Computed values

Within r2SCAN+D3(BJ), Te2 Zr3 [I4/mmm] is found to have an electronic density of states near the Fermi level (within about 0.4 eV) of 0.554 states/eV per atom.
Within PBEsol+D3(BJ), Ag2 Cu3 Sr1 [Imm2] is found to have an electronic density of states near the Fermi level (within about 0.4 eV) of 0.425 states/eV per atom and an alloy formation enthalpy from the F-43m parent compounds SrAg5 and SrCu5 of 74.42 meV/atom.
Fe1 Ir3 [P4/mmm] ((001) plane strained biaxially by +2.25%) was studied in PBEsol, where its electronic density of states near the Fermi level (within about 0.4 eV) equals 1.101 states/eV per atom, its frequency of the highest optical mode at Γ in the computed cell equals 222.0 1/cm, its maximum local spin moment equals 2.479 μB, its E_strained − E_unstrained equals 21.02 meV/atom and its direction-averaged in-plane stress σip (positive for tension) equals 10.52 GPa.
Au1 Cu1 Mg6 Zn4 [Imm2] was studied in HSEsol, where its electronic density of states near the Fermi level (within about 0.4 eV) equals 0.213 states/eV per atom.
Co1 Si1 Ta4 [I422] was studied in r2SCAN, where its electronic density of states near the Fermi level (within about 0.4 eV) equals 0.792 states/eV per atom, its frequency of the highest optical mode at Γ in the computed cell equals 431.4 1/cm and its alloy formation enthalpy from the I4/mcm parent compounds Ta2Si and Ta2Co equals -36.23 meV/atom.
Co2 Si2 Ta1 [Fmmm] was studied in TM, where its electronic density of states near the Fermi level (within about 0.4 eV) equals 0.500 states/eV per atom.
Al2 V2 Zn1 [P-1] was studied in r2SCAN, where its electronic density of states near the Fermi level (within about 0.4 eV) equals 0.633 states/eV per atom and its frequency of the highest optical mode at Γ in the computed cell equals 353.0 1/cm.
Ag1 Mn2 Nb3 [P4/mmm] was studied in PBEsol, where its electronic density of states near the Fermi level (within about 0.4 eV) equals 0.765 states/eV per atom and its frequency of the highest optical mode at Γ in the computed cell equals 297.7 1/cm.